When the gas-phase reaction Fe(dmbd)(CO)3 → Fe(CO)3 + dmbd (dmbd: 2,3-dimethylbutadiene) is calculated with PBE0-D3(BJ), the shortest Fe-C distance to the leaving ligand in the reactant is 2.054 Å, the maximum Fe-C distance to the leaving ligand in the reactant is 2.066 Å, the sum of Wiberg-Mayer bond orders to the leaving ligand is 1.45, the q$_{Bader}$(leaving ligand) in the reactant is -0.25 e and the electronic dissociation energy to unrelaxed fragments is 449 kJ mol⁻¹.